Computed values

gas-phase Cl-loss channel [ZrOCl2]⁺ → [ZrOCl]⁺ + Cl by ωB97M-V//ωB97X-D3(BJ) (remark: not checked against measurements) -> fragmentation energy at 0 K 1.64 eV
gas-phase dissociation HfF4(OMe2)⁻ → HfF3(OMe2)⁻ + F by ωB97M-V//ωB97X-D3(BJ) (remark: not checked against measurements; the ion is at best metastable; a dipole-bound anion wouldn't show in this basis) -> fragmentation energy at 0 K 6.10 eV
gas-phase F-loss channel [MoOF3]⁺ → [MoOF2]⁺ + F by ωB97M-V//ωB97X-D3(BJ) (remark: not checked against measurements) -> fragmentation energy at 0 K 4.98 eV
gas-phase I-loss channel [MgI2]⁺ → [MgI]⁺ + I by ωB97M-V//ωB97X-D3(BJ) (remark: not checked against measurements) -> fragmentation energy at 0 K 1.13 eV
gas-phase dissociation HiPr-fmd⁺ → CH3CHNCHNHCH(CH3)2⁺ + CH3, parent molecule: N,N'-diisopropylformamidine by ωB97M-V//ωB97X-D3(BJ) (remark: not checked against measurements) -> fragmentation energy at 0 K 0.87 eV
gas-phase dissociation InMe2(NC4H8)⁻ → InMe2 + NC4H8⁻, ligand: pyrrolidino by ωB97M-V//ωB97X-D3(BJ) (remark: not checked against measurements) -> fragmentation energy at 0 K 2.48 eV
gas-phase bond cleavage in TiOF2⁻ yielding TiF2 + O⁻ by ωB97M-V//ωB97X-D3(BJ) (remark: not checked against measurements; unsure, as CCSD(T) disagrees) -> fragmentation energy at 0 K 6.96 eV
the gas-phase dissociation Al(SiCl3)Cl2⁻ → Al(SiCl3)Cl⁻ + Cl by ωB97M-V//ωB97X-D3(BJ) (remark: not checked against measurements) -> fragmentation energy at 0 K 3.92 eV
gas-phase dissociation TiF(NMe2)⁻ → TiF⁻ + NMe2 by ωB97M-V//ωB97X-D3(BJ) (remark: not checked against measurements) -> fragmentation energy at 0 K 3.13 eV
reaction H2S2⁺(g) → HSS(g) + H⁺(g), parent molecule: disulfane by ωB97M-V//ωB97X-D3(BJ) (remark: not checked against measurements) -> fragmentation energy at 0 K 7.59 eV
gas-phase O-loss channel [RuO4]⁺ → [RuO3]⁺ + O by ωB97M-V//ωB97X-D3(BJ) (remark: not checked against measurements; unsure, as CCSD(T) disagrees; the double hybrid and the other functionals disagree; spin-contaminated) -> fragmentation energy at 0 K 2.31 eV
the gas-phase dissociation H2CS⁺ → HCS + H⁺ by ωB97M-V//ωB97X-D3(BJ) (remark: not checked against measurements) -> fragmentation energy at 0 K 8.11 eV